- monoclinic SrTaF$_{7}$ in P2$_{1}$/m: DFT-r2SCAN per-axis rms displacement of Sr atoms from equilibrium at 0 K 0.042 Å, per-axis rms displacement of Ta atoms from equilibrium at 0 K 0.030 Å, per-axis rms displacement of F atoms from equilibrium at 0 K 0.065 Å
- orthorhombic samarium trifluoride in Pnma: DFT-r2SCAN per-axis rms displacement of Sm atoms from equilibrium at 0 K 0.030 Å, per-axis rms displacement of F atoms from equilibrium at 0 K 0.060 Å
- rhombohedral Sr$_{2}$Pt$_{3}$O$_{8}$ in R$\bar{3}$m: DFT-r2SCAN per-axis rms displacement of Sr atoms from equilibrium at 0 K 0.038 Å, per-axis rms displacement of Pt atoms from equilibrium at 0 K 0.026 Å, per-axis rms displacement of O atoms from equilibrium at 0 K 0.052 Å
- monoclinic CuZrF$_{6}$·4H$_{2}$O in P2$_{1}$/c: r2SCAN+rVV10 per-axis rms displacement of Cu atoms from equilibrium at 0 K 0.048 Å, per-axis rms displacement of Zr atoms from equilibrium at 0 K 0.041 Å, per-axis rms displacement of O atoms from equilibrium at 0 K 0.073 Å, per-axis rms displacement of H atoms from equilibrium at 0 K 0.144 Å, per-axis rms displacement of F atoms from equilibrium at 0 K 0.076 Å
- monoclinic GaCrO$_{3}$ in C2/c: r2SCAN+U per-axis rms displacement of Ga atoms from equilibrium at 0 K 0.036 Å, per-axis rms displacement of Cr atoms from equilibrium at 0 K 0.035 Å, per-axis rms displacement of O atoms from equilibrium at 0 K 0.052 Å
- tetragonal MgPd$_{5}$P in P4/mmm: DFT-r2SCAN per-axis rms displacement of Mg atoms from equilibrium at 0 K 0.056 Å, per-axis rms displacement of Pd atoms from equilibrium at 0 K 0.036 Å, per-axis rms displacement of P atoms from equilibrium at 0 K 0.046 Å
- rhombohedral NaAcPo$_{2}$ in R$\bar{3}$m: r2SCAN+rVV10 per-axis rms displacement of Na atoms from equilibrium at 0 K 0.082 Å, per-axis rms displacement of Ac atoms from equilibrium at 0 K 0.036 Å, per-axis rms displacement of Po atoms from equilibrium at 0 K 0.038 Å
- V3S4 in C2/m: DFT-r2SCAN per-axis rms displacement of V atoms from equilibrium at 0 K 0.043 Å, per-axis rms displacement of S atoms from equilibrium at 0 K 0.046 Å
- monoclinic K$_{4}$Mo$_{2}$O$_{6}$S$_{2}$·3H$_{2}$O in C2/c: DFT-r2SCAN per-axis rms displacement of K atoms from equilibrium at 0 K 0.067 Å, per-axis rms displacement of Mo atoms from equilibrium at 0 K 0.044 Å, per-axis rms displacement of O atoms from equilibrium at 0 K 0.078 Å, per-axis rms displacement of H atoms from equilibrium at 0 K 0.149 Å, per-axis rms displacement of S atoms from equilibrium at 0 K 0.067 Å
- orthorhombic LaNi$_{4}$Si in Cmmm: DFT-r2SCAN per-axis rms displacement of La atoms from equilibrium at 0 K 0.035 Å, per-axis rms displacement of Ni atoms from equilibrium at 0 K 0.043 Å, per-axis rms displacement of Si atoms from equilibrium at 0 K 0.048 Å
- trigonal MgAs$_{2}$O$_{6}$ in P$\bar{3}$1m: DFT-r2SCAN per-axis rms displacement of Mg atoms from equilibrium at 0 K 0.053 Å, per-axis rms displacement of As atoms from equilibrium at 0 K 0.031 Å, per-axis rms displacement of O atoms from equilibrium at 0 K 0.049 Å
- triclinic PrB$_{2}$O$_{4}$Cl in P$\bar{1}$: DFT-r2SCAN per-axis rms displacement of Pr atoms from equilibrium at 0 K 0.034 Å, per-axis rms displacement of B atoms from equilibrium at 0 K 0.053 Å, per-axis rms displacement of O atoms from equilibrium at 0 K 0.058 Å, per-axis rms displacement of Cl atoms from equilibrium at 0 K 0.059 Å
- orthorhombic copper sesquioxide in Cmmm: DFT-r2SCAN per-axis rms displacement of Cu atoms from equilibrium at 0 K 0.038 Å, per-axis rms displacement of O atoms from equilibrium at 0 K 0.056 Å
- orthorhombic Ca$_{2}$ZnHfS$_{5}$ in Cmc2$_{1}$: DFT-r2SCAN per-axis rms displacement of Ca atoms from equilibrium at 0 K 0.056 Å, per-axis rms displacement of Zn atoms from equilibrium at 0 K 0.050 Å, per-axis rms displacement of Hf atoms from equilibrium at 0 K 0.035 Å, per-axis rms displacement of S atoms from equilibrium at 0 K 0.051 Å
- trigonal FeGaIrO$_{6}$ in P$\bar{3}$1c: r2SCAN+U per-axis rms displacement of Fe atoms from equilibrium at 0 K 0.041 Å, per-axis rms displacement of Ga atoms from equilibrium at 0 K 0.037 Å, per-axis rms displacement of Ir atoms from equilibrium at 0 K 0.025 Å, per-axis rms displacement of O atoms from equilibrium at 0 K 0.052 Å
- orthorhombic AgNbS$_{3}$ in Cmcm: DFT-r2SCAN per-axis rms displacement of Ag atoms from equilibrium at 0 K 0.057 Å, per-axis rms displacement of Nb atoms from equilibrium at 0 K 0.033 Å, per-axis rms displacement of S atoms from equilibrium at 0 K 0.047 Å